Calculated properties

Within r²SCAN+U, F7Fe6O5 [P1] is found to have a bulk modulus K of 146 GPa.
Within r²SCAN, GaNi3Ti4 [R-3m] is found to have a nearest-neighbour Ti–Ni distance of 2.45 Å and a nearest-neighbour Ti–Ga distance of 2.69 Å.
AuPt2Sc4 [R-3m] was studied in r²SCAN (remark: metallic, and in good metals electrons carry most of the heat), where its K/G equals 4.13, its speed of longitudinal sound waves equals 4.05 km s⁻¹, its transverse elastic wave velocity vt equals 1.73 km s⁻¹, its vm equals 1.96 km s⁻¹, its Debye temperature θD equals 215 K and its minimum lattice thermal conductivity equals 0.57 W/m·K.
BaGe2PtSn [I4mm] was studied in r²SCAN, where its 11 component of the elastic stiffness tensor in Voigt notation equals 126 GPa, its 12 component of the elastic stiffness tensor in Voigt notation equals 58.6 GPa, its 13 component of the elastic stiffness tensor in Voigt notation equals 54.3 GPa, its 33 component of the elastic stiffness tensor in Voigt notation equals 126 GPa, its 44 component of the elastic stiffness tensor in Voigt notation equals 40.2 GPa and its 66 component of the elastic stiffness tensor in Voigt notation equals 38.3 GPa.